{"formula": "Zr2CrMn2Fe", "sg": "C2/m", "xc": "DFT-LDA", "remark": "doubtful", "density of states within about 0.4 eV of the Fermi energy [states/eV per atom]": 1.148, "spin polarization around the Fermi energy [%]": 4.04, "maximum local spin moment [μ_B]": 1.549}